| Formula | Theory | Remark | Log10 of the backward rate constant in s⁻¹ (300 °C) |
|---|---|---|---|
| reaction Mo((CH3)3CN)(NH3)* → Mo((CH3)3CNH)(NH2)* on Mo/N-terminated β-Mo2N(001) | harmonic transition-state theory on r²SCAN+rVV10//rev-vdW-DF2 | the same calculation in rev-vdW-DF2 missed its lab check on barriers; the program warned about an electronic state | -5.1 |